First-principles data

plumbous oxide in Pmn21, 2D form, 2 layers | DFT-LDA | conduction band minimum below the vacuum level 3.0 eV
(10-10)-oriented hexagonal Laves phase Os2Zr surface, 4.5 Å film | DFT (PBEsol) | density of states within about 0.2 eV of the Fermi energy 1.253 states/eV per atom
GeSiO4 in Cmmm, Cl substituting for O (Cl_O) (next to 2 Ge and 1 Si), 1 in 16 | WC (remark: doubtful: it includes the strain energy of another functional's geometry) | substitution energy 7.0 eV
CuAlTe2 in I-42d, Zn substituting for Al, 1 in 8 | DFT (PBE) | substitution energy 0.4 eV